DFT results

Calculations on ThTiGeO6 [Cm] with r2SCAN+rVV10 yield a crystal density of 6.60 g/cm^3, a formation energy with respect to competing phases of 52 meV per atom and an atomisation energy per atom of 6.73 eV atom⁻¹.
With DFT (r2SCAN), we obtain for Co2AlGe2 [P-3m1] a crystal density of 7.28 g/cm^3, a formation energy with respect to competing phases of 82 meV per atom, an atomisation energy per atom of 4.34 eV atom⁻¹ and a density of states at the Fermi level of 0.34 per eV per atom.
With r2SCAN+rVV10, we obtain for Na4CuAgSb2 [Amm2] a volume of 24.8 Å3/atom.
Calculations on BAsS4 [I-4] with DFT (LDA) yield a TD-DFT optical penetration depth δp at λ = 30.4 nm of 109.0 nm, a TD-DFT optical penetration depth δp at λ = 58.4 nm of 15.5 nm, a reflectivity at 30.4 nm (TDDFT) of 0.26 %, a reflectivity at 58.4 nm (TDDFT) of 14.0 % and an attenuation length at λ = 30.4 nm normalized to its value at λ = 58.4 nm of 7.0.
With DFT (r2SCAN), we obtain for LiPdBe2 [P4/mmm] a volume of 11.4 Å3/atom.
With a calculation of effective masses (r2SCAN on HSE06+D3's structure, without spin-orbit coupling), we obtain for Zn5Zr2Se4Cl10 [P2] an average hole effective mass of 0.97 mₑ, a m*_DOS,e of 4.09 mₑ, a m*e along the lightest axis of 1.91 mₑ, a splitting between the lowest and next conduction bands at the conduction band minimum of 0.05 eV, a DOS effective mass md* for holes of 1.09 mₑ and a minimum eigenvalue of the hole effective-mass tensor of 0.40 mₑ.
Calculations on PdCu4Al2 [I4/mmm] (wavelength: 800, thickness: 10) with PBEsol, from the optical spectrum yield a Drude plasma frequency of 7.31 eV.
With r2SCAN+rVV10, we obtain for LaMgAl [Imma] a principal EFG component Vzz at Al of 1.97 10²¹ V/m², a ηQ(Al) of 0.07 and a ²⁷Al NQR frequency (±3/2 ↔ ±5/2) of 2.09 MHz.
With DFT (r2SCAN), we obtain for ScAuGe [P63mc] a net spin moment of 0.00 Bohr magnetons per atom.
Calculations on CsNi3AuS2 [R-3m] with DFT (r2SCAN) yield a formation energy per atom of -0.50 eV atom⁻¹.
Calculations on NaAlPo2 [I4/mcm] with G0W0@r2SCAN (with r2SCAN's spin-orbit coupling added) yield a computed Eg^dir (G0W0+SOC) of 1.42 eV and a computed difference between the direct and fundamental band gaps (G0W0+SOC) of 0.00 eV.
With r2SCAN, quasi-harmonic to first order, we obtain for full-Heusler Ru2TiSi an αV/3 at 300 K (r2SCAN) of 6.5 ppm/°C, an average linear thermal expansion coefficient from 300 to 1000 K calculated with r2SCAN of 7.1 ppm/°C and an average Grüneisen parameter at 300 K (r2SCAN) of 1.85.